Computed values

| Formula | System | Method | Remark | Result |
|---|---|---|---|---|
| out-diffusion of H toward the Mo/Si-terminated t-MoSi2(110) surface | 9.3 H/nm² adlayer (5/cell), weakest-bound atom, 2.15–4.3 Å deep → subsurface ≤ 2.15 Å deep, most stable site of each range, rest on the surface | r²SCAN+rVV10 on rescaled rev-vdW-DF2 geometries | not checked against measurements | overall barrier (without zero-point energy) 0.44 eV |
| α-cristobalite SiO2(101) surface with a coverage of 4.9 Cl/nm² | etch step (*O)3SiCl + HF(g) + NH3(g) → (*O)2SiClF + *OH + NH3(g) (HF breaking the Si-O back bond, with NH3 as the proton's relay), A_cell = 1.63 nm² | RPBE//r²SCAN+rVV10 | r2SCAN+rVV10 missed its lab check on barriers; a better way to the gas may need less | overall barrier (largest rise from any state to a later one, desorption included) 1.03 eV |
| inward migration of atomic fluorine at the (111) surface of molybdenum | most weakly bound F adatom at a coverage of 5.8 atoms/nm² (3 per cell), the rest remaining adsorbed, from its most stable surface site to its most stable subsurface site within 2.15 Å of the surface | BEEF-vdW on rescaled rev-vdW-DF2 geometries | not checked against measurements; metastable, as a structure with another adatom moved lies lower; a lower route may have been missed | overall barrier (without zero-point energy) 5.70 eV |
| (0001) face of 4H-SiC with one hydrogen atom bonded to every surface silicon atom | etch step (*C)3Si• + FNO(g) → (*C)3SiF + NO(g) (the dangling bond taking F from FNO), A_cell = 0.98 nm² | HSE06-D3(BJ)//r²SCAN+rVV10 with a ωB97M-V cluster correction | r2SCAN+rVV10 missed its lab check on barriers; no saddle was found; on the hexagonally stacked one of this polytype's two terraces; semilocal DFT tends to lower or remove radicals' barriers | overall barrier (largest rise from any state to a later one, desorption included) 0.11 eV |